Simulation summary

Task: estimate the PBE0-D3(BJ)//ωB97X-D3(BJ) result for the gas-phase dissociative ionization e⁻ + SiH3(CH2SiMe3) → SiH2(CH2SiMe3)⁺ (rearranged) + H + 2 e⁻ (remark: not checked against measurements).
Answer: thermochemical threshold energy at 0 K 9.82 eV

Q: What does ωB97M-V//r2SCAN+rVV10 give for the reaction Ga* + F* + CH4(g) → Ga(CH3)* + HF(g) at a top Ga atom (originally bonded to 6 F) on hexacoordinate site on the (01-12) face of GaF<sub>3</sub> (in-plane supercell area: 2.01 nm2) (remark: not checked against measurements; a state may be metastable)?
A: The reaction energy of the ligand's uptake is 0.78 eV.